Crystal; System; Theory; Remark; Hf 4f7/2 binding energy (referenced to the vacuum level of the adsorbate-free surface, calibrated to one measured line) [eV]
clean monoclinic HfO2(001) slab; "surface Hf atom (bonded to 5 O and H; 0.9 Å below the adsorbate-free surface's top heavy atom) beside intact adsorbed GeH4, adsorbed at an areal density of 0.95/nm²"; HSE06 ΔSCF on r2SCAN+rVV10 geometries; "its lab check passed, but had no case like this; the surface is metastable, as it has a lower form; its calibration, in a metal, may not carry over; at best metastable, as a reacted form is lower; less sure for a transition metal in a compound"; 22.12